ordered In0.4Ga0.6P0.4As0.6 in Imm2, under an applied pressure of 1 GPa | LDA | volume 22.9 Å³/atom
BiIPSc in P3m1 | PBE+D3(BJ) | volume 26.9 Å³/atom